Calculated properties

| formula | space group | system | theory | strain normal to the (110) plane [%] |
|---|---|---|---|---|
| Mg2CdZnO4 | P4/mmm | +2% biaxial strain in the (110) plane | DFT (PBEsol) | -1.410 |